Crystal & Symmetry & Method & Result \\
\hline
BBaBe$_{2}$F$_{3}$O$_{3}$ & P6$_{3}$ & r2SCAN meta-GGA & bulk over shear modulus 1.55; longitudinal sound speed 5.84 km/s; transverse sound speed 3.44 km/s; mean sound speed 3.81 km/s; Debye temperature 499 K; minimum lattice thermal conductivity 1.4 W/(m K) \\
Co$_{4}$GaZr & F-43m & r2SCAN meta-GGA & magnetisation 0.94 T; spin polarisation at Fermi level -30 % \\
Ag$_{2}$Rb$_{2}$S$_{4}$U & C2/m & HSE06 hybrid DFT & theoretical least direct gap 2.31 eV \\
ORbSbSe & Cc & r2SCAN+rVV10 & nearest neighbours (Sb–O) 2.00 Å; nearest neighbours (Sb–Se) 2.57 Å; nearest neighbours (Rb–O) 2.83 Å \\
AgPd$_{14}$Zn & Amm2 & r2SCAN meta-GGA & plasma frequency 4.58 eV; rms Fermi velocity 3.45 ×10⁵ m/s; resistivity times mean free path 9.85 ×10⁻¹⁶ Ω m²; lowest plasma frequency 3.69 eV; highest plasma frequency 5.12 eV; resistivity times mean free path along best axis 8.08 ×10⁻¹⁶ Ω m² \\
KS$_{2}$Yb & R-3m & r2SCAN meta-GGA & magnetic moment 0.0 μB/atom \\
Y3RhGa3Ge2 & P-62m & r2SCAN meta-GGA & resistivity times mean free path along worst axis 38.5 ×10⁻¹⁶ Ω m² \\
Ru$_{4}$Ti$_{3}$Zn & R-3m & r2SCAN meta-GGA & field gradient Vzz (Zn) 0.05 ×10²¹ V/m²; field gradient's asymmetry (Zn) 0.00; quadrupole coupling size (Zn) 0.156 MHz; highest NQR line (Zn) 0.047 MHz \\
Hf2Ta2Al3 & P6/mmm & r2SCAN meta-GGA & mean Bader charge (Hf) 1.02 e; mean Bader charge (Ta) -0.30 e; mean Bader charge (Al) -0.48 e \\
Ca$_{4}$Pd$_{3}$Sb$_{8}$ & P-4m2 & r2SCAN+rVV10 & electrons per atom (filled shells, Pd 4d) 9.4; band centre from the Fermi level (filled shells, Pd 4d) -3.55 eV; electrons per atom (filled shells, Sb 5s) 1.8; band centre from the Fermi level (filled shells, Sb 5s) -9.18 eV; electrons per atom (filled shells, Sb 5p) 3.7; band centre from the Fermi level (filled shells, Sb 5p) -2.57 eV \\
Bi$_{3}$CrSe$_{6}$ & P2$_{1}$/m & r2SCAN+rVV10 & bulk modulus 37 GPa \\
Cu$_{3}$NiTi$_{2}$ & Fddd & r2SCAN meta-GGA & wavelength (dip in reflectance) 620 nm; reflectance (dip in reflectance) 52 % \\
ClGdH$_{2}$O$_{2}$ & Pnma & r2SCAN+rVV10 & quadrupole coupling size (Cl) 8.92 MHz; highest NQR line (Cl) 4.65 MHz \\
IrSn$_{2}$Sr & P2$_{1}$/m & r2SCAN meta-GGA & field gradient Vzz (Sr) 3.16 ×10²¹ V/m²; field gradient's asymmetry (Sr) 0.13; quadrupole coupling size (Sr) 23.3 MHz; highest NQR line (Sr) 3.88 MHz \\
AuSi & C2/m & r2SCAN meta-GGA & states at the Fermi level per eV per atom of its element (Au 5d) 0.050; states at the Fermi level per eV per atom of its element (Si 3p) 0.13 \\
S$_{3}$ScZr & P-6c2 & r2SCAN meta-GGA & reflectance (450 nm) 26 %; reflectance (550 nm) 23 %; reflectance (633 nm) 19 %; reflectance (650 nm) 18 % \\